According to r2SCAN, Mg2HfTaN4 (space group P2/m) has an ε$_{1}$ at 633 nm of 2.5 and an optical dielectric constant (imaginary part, 633 nm) of 0.40.